| Compound | System | Functional | Remark | Result |
|---|---|---|---|---|
| Si(111) capped by a monolayer of H, one on each topmost Si | etch step (*Si)SiF3 + H(g) → *Si• + SiHF3(g) (H• breaking the last Si-Si back bond), 1.15 nm² supercell | HSE06-D3(BJ)//r2SCAN+rVV10 with a ωB97M-V cluster correction | not checked against measurements | reaction energy (from the separated reactants to the separated products) -0.99 eV; reaction energy (from the separated reactants to the adsorbed products, before desorption) -1.22 eV; desorption energy of the gaseous product 0.23 eV |
| (0001)-oriented β-Si3N4 covered by NH2 and NH species at respective areal densities of 6.0 and 6.0 per nm² | etch step (*N)2SnF2 + H2O(g) → (*N)SnF2(OH) + *NH (H2O breaking the Sn-N back bond; once the site has reacted with 1 HF; Sn in place of the reacting Si atom; the site also has a dative bond to *NH2), cell area 1.50 nm² | rev-vdW-DF2//r2SCAN+rVV10 | not checked against measurements; other bonds change too | reaction energy (from the separated reactants to the product, at the best site found) -0.64 eV |